[DFT-HSE06] ordered Cd₀.₂₅Hg₀.₇₅S [Pm3̄m] (remark: doubtful: it includes the strain energy of another functional's geometry): enthalpy of mixing ΔH_mix from the Fm3̄m end members CdS and HgS = 2.135 meV atom⁻¹